First-principles data

Compound	Symmetry	System	Functional	Remark	Result
tetragonal CoBe12	I4/mmm	structure optimized with r2SCAN	DFT-PBEsol	-	G/A (ballistic) across (001) 0.380 ×10¹⁵ S/m²; G/A (ballistic) across (100) 0.364 ×10¹⁵ S/m²; G/A (ballistic) across (110) 0.360 ×10¹⁵ S/m²; G/A (ballistic) across (101) 0.392 ×10¹⁵ S/m²; G/A (ballistic) across (111) 0.397 ×10¹⁵ S/m²
hexagonal YMgZn	P-62m	structure optimized with r2SCAN	LAK	-	G/A (ballistic) across (0001) 0.619 ×10¹⁵ S/m²; G/A (ballistic) across (10-10) 0.331 ×10¹⁵ S/m²; G/A (ballistic) across (11-20) 0.333 ×10¹⁵ S/m²; G/A (ballistic) across (10-11) 0.582 ×10¹⁵ S/m²
hcp zinc	-	structure optimized with r2SCAN	DFT-r2SCAN	-	G/A (ballistic) across (0001) 0.836 ×10¹⁵ S/m²; G/A (ballistic) across (10-10) 0.710 ×10¹⁵ S/m²; G/A (ballistic) across (11-20) 0.758 ×10¹⁵ S/m²; G/A (ballistic) across (10-11) 0.767 ×10¹⁵ S/m²
orthorhombic LuPtGa	Pnma	at the r2SCAN equilibrium geometry, lattice constants ordered b < a < c	DFT-HSE06	-	G/A (ballistic) across (001) 0.379 ×10¹⁵ S/m²; G/A (ballistic) across (100) 0.581 ×10¹⁵ S/m²; G/A (ballistic) across (010) 0.511 ×10¹⁵ S/m²; G/A (ballistic) across (110) 0.561 ×10¹⁵ S/m²; G/A (ballistic) across (101) 0.535 ×10¹⁵ S/m²; G/A (ballistic) across (011) 0.487 ×10¹⁵ S/m²
AuCu3-type LuPt3	-	structure optimized with r2SCAN	DFT-r2SCAN	-	G/A (ballistic) across (001) 0.699 ×10¹⁵ S/m²; G/A (ballistic) across (110) 0.715 ×10¹⁵ S/m²; G/A (ballistic) across (111) 0.747 ×10¹⁵ S/m²
body-centered cubic tungsten	-	structure optimized with r2SCAN	r2SCAN + SOC	-	G/A (ballistic) across (001) 0.764 ×10¹⁵ S/m²; G/A (ballistic) across (110) 0.695 ×10¹⁵ S/m²; G/A (ballistic) across (111) 0.734 ×10¹⁵ S/m²
orthorhombic osmium diboride	-	r2SCAN cell and atomic positions, with b > c > a	DFT-HSE06	-	G/A (ballistic) across (001) 0.370 ×10¹⁵ S/m²; G/A (ballistic) across (100) 0.353 ×10¹⁵ S/m²; G/A (ballistic) across (010) 0.520 ×10¹⁵ S/m²; G/A (ballistic) across (110) 0.386 ×10¹⁵ S/m²; G/A (ballistic) across (101) 0.374 ×10¹⁵ S/m²; G/A (ballistic) across (011) 0.449 ×10¹⁵ S/m²
orthorhombic ZrPdSi	Pnma	at the r2SCAN equilibrium geometry, lattice constants ordered b < a < c	LAK	its Fermi surface is small, so slight doping could change this greatly	G/A (ballistic) across (111) 0.0540 ×10¹⁵ S/m²